{"compound": "Cd2Zn3S2Se3", "space_group": "R3m", "system": "-2% biaxial strain in the (11-20) plane", "method": "PBEsol", "V/N [Å3/atom]": 23}
{"compound": "BeNaSb", "space_group": "P-6m2", "method": "HSE06", "calculated VBM–CBM gap [eV]": 0.5}
{"compound": "Na2InRhCl6", "space_group": "R3", "method": "DD-r2SCANH", "highest spin moment of any atom [μB]": 1.754}
{"compound": "Zr7Mo", "space_group": "P4/mmm", "system": "on the lattice of Ta7Mo", "method": "r2SCAN", "N(E) within ~0.2 eV of EF [states/eV per atom]": 1.202}
{"compound": "InCd2LiTeSe3", "space_group": "Cm", "method": "PET-MAD-S 1.6+D3(BJ) (machine-learned potential)", "formation energy [eV/atom]": -0.8}
{"compound": "Ga5N4P", "space_group": "Imm2", "method": "PBEsol", "formation energy [eV/atom]": -0.4}
{"compound": "RhZr2Mg", "space_group": "P4mm", "system": "uniaxial strain ε = +0.5% along [110]", "method": "MS-B86bl", "N(E) within ~0.2 eV of EF [states/eV per atom]": 0.499, "Fermi-surface average of vF [10⁵ m/s]": 3.930, "E(ε) − E(0) [meV/atom]": 0.161, "longitudinal stress in uniaxial tension (+) or compression (−) [GPa]": 0.632}
{"compound": "Al4GaInN3P3", "space_group": "Cm", "system": "uniaxial strain ε = +1.5% along [100]", "method": "SevenNet-l3i5 (machine-learned potential)", "lowest Γ-point phonon frequency excluding acoustic modes (imaginary reported as negative) [1/cm]": 77.57}